* SiO₂ on pseudomorphic Si₀.₇₅Ge₀.₂₅(001) with the in-plane lattice constant of Si, Si dangling bond (backed by two Si and one Ge, a model of the Pb1 centre) with added S near the interface, 1.0 Å from interface 1 on the Si₀.₇₅Ge₀.₂₅ side: DFT-r2SCAN (remark: one site in one model; one charge is only metastable; a lower structure may be missing; the passivant also bonds to other atoms; its rebonding leaves an atom further out short of a bond; its depth differs with its charge; the same calculation in HSE06 missed its lab check) defect transition level (+1/0) above EV of Si₀.₇₅Ge₀.₂₅ -0.18 eV